hexagonal YSi2, Ni as a dilute alloying solute / r2SCAN (remark: it replaces Si; with a chemical potential of 0.0 eV for the replaced atom) / heat of solution from its element: -2.34 eV
N4 Ti3 Zr1 [#221], Rh as a dilute alloying solute / r2SCAN (remark: it replaces N; with a chemical potential of -2.92 eV for the replaced atom) / heat of solution from its element: 1.84 eV
1T-TiSe2 [#164], Cu as a dilute alloying solute / r2SCAN+rVV10 (remark: it replaces Ti; with a chemical potential of -3.91 eV for the replaced atom) / heat of solution from its element: 0.73 eV
hcp Ru [#194], Hf as a dilute alloying solute / r2SCAN (remark: it replaces Ru) / heat of solution from its element: -0.54 eV / heat of solution at saturation: 1.19 eV / change of volume: 6.3 Å³ per solute atom / strongest binding with a neighbouring vacancy: 0.39 eV
Ti1 W3 [#225], Cu as a dilute alloying solute / r2SCAN (remark: it replaces W; with a chemical potential of -0.11 eV for the replaced atom) / heat of solution from its element: 0.64 eV
β-MnNi, Si as a dilute alloying solute / r2SCAN (remark: it replaces Mn; with a chemical potential of -0.47 eV for the replaced atom) / heat of solution from its element: -0.62 eV
wurtzite-stannite Ag2HgSnSe4, Te as a dilute alloying solute / r2SCAN+rVV10 (remark: it replaces Se; with a chemical potential of -0.19 eV for the replaced atom) / heat of solution from its element: 0.09 eV
Ge3 Ti5 [#193], Sc as a dilute alloying solute / r2SCAN (remark: it replaces Ti; with a chemical potential of -0.82 eV for the replaced atom) / heat of solution from its element: -1.03 eV
D03 Ta3W, Bi as a dilute alloying solute / r2SCAN (remark: it replaces W; with a chemical potential of -0.21 eV for the replaced atom) / heat of solution from its element: 0.99 eV
L12 FeNi3, Sb as a dilute alloying solute / r2SCAN (remark: it replaces Fe; with a chemical potential of -0.51 eV for the replaced atom) / heat of solution from its element: 0.10 eV
Ta3Al2C [P4132], dilute Co solute / r2SCAN (remark: it replaces Al; with a chemical potential of -0.42 eV for the replaced atom) / heat of solution from its element: -0.17 eV
L10 FePd [#123], Al as a dilute alloying solute / r2SCAN (remark: it replaces Fe; with a chemical potential of -0.02 eV for the replaced atom) / heat of solution from its element: -1.63 eV